First-principles data

## MoHfN₂ [Pnma, no. 62], (010) facet, 6.0-Å-thick slab
rev-vdW-DF2 results
remark: doubtful: it includes the strain energy of another functional's geometry
E_surf: 2.61 J/m^2

## Pd₅Sc₄Y [P4/mmm, no. 123], (110) facet, 9.4-Å-thick slab
r2SCAN meta-GGA results
E_surf: 1.20 J/m^2

## Sn₂IrRhBa [I-4m2, no. 119], (100) facet, 8.9-Å-thick slab
rMS-RPBEl results
remark: doubtful: it includes the strain energy of another functional's geometry
E_surf: 0.90 J/m^2

## NiRu₄Zr₅ [P4/mmm, no. 123], (110) facet, 6.8-Å-thick slab
HSE06 hybrid DFT results
remark: doubtful: it includes the strain energy of another functional's geometry
E_surf: 2.20 J/m^2